- (100)-oriented GeHfV surface in P4/nmm, film thickness 11.0 Å: HSE06 (remark: doubtful: it includes the strain energy of another functional's geometry) surface energy 2.68 J/m²
- Hf4TiS10 in P-3m1, Nb substituting for Ti, 1 in 4: r2SCAN+D3(BJ)-ATM (remark: doubtful) calculated widest gap near the Fermi level 0.383 eV